Calculated properties

At the harmonic transition-state theory on rev-vdW-DF2 level, the surface reaction CHCHCHC_ads → CHCHC_ads + CH_ads over Ir(111) (remark: this method missed its lab check on barriers) shows a lg(k_fwd/s⁻¹) at 200 °C of 4.4, a lg(k_fwd/s⁻¹) at 300 °C of 5.9, a lg(k_fwd/s⁻¹) at 400 °C of 7.1 and a log10 of the reverse reaction rate per site in s⁻¹ at unit coverages and 300 °C of 3.3.
At the harmonic transition-state theory on r2SCAN+rVV10//rev-vdW-DF2 level, *SiHBr2 → *SiHBr + *Br over Mo(111) (remark: the same calculation in rev-vdW-DF2 missed its lab check on barriers; a reactant or product has no intact minimum; further bonds break past the saddle) shows a lg(k_fwd/s⁻¹) at 200 °C of 11.1, a lg(k_fwd/s⁻¹) at 300 °C of 11.4 and a lg(k_fwd/s⁻¹) at 400 °C of 11.6.
According to harmonic transition-state theory on RPBE//rev-vdW-DF2, the reaction CH2C* → CHC* + H* on Ru(10-11) has a lg(k_fwd/s⁻¹) at 200 °C of 9.4, a lg(k_fwd/s⁻¹) at 300 °C of 10.1, a lg(k_fwd/s⁻¹) at 400 °C of 10.5 and a log10 of the reverse reaction rate per site in s⁻¹ at unit coverages and 300 °C of 7.2.
According to harmonic transition-state theory on rev-vdW-DF2, the reaction Rh(C2H4)2(Cp)* → Rh(C2H4)(Cp)* + C2H4* on Rh(111) precovered with 3.8 NH per nm² (1.57 nm² cell) (remark: this method missed its lab check on clean surfaces' barriers; only an estimate, as no saddle converged; may be too fast, as any rise to the separated fragments isn't counted) has a lg(k_fwd/s⁻¹) at 200 °C of 3.4, a lg(k_fwd/s⁻¹) at 300 °C of 5.5 and a lg(k_fwd/s⁻¹) at 400 °C of 6.9.